DFT-PBEsol predicts that Pt₂LaGeSi (Pmm2, #25) has a DOS near EF (about ±0.2 eV) of 0.542 states/eV per atom, a GH of 44.64 GPa and an aggregate Young's modulus Y (VRH) of 121.8 GPa.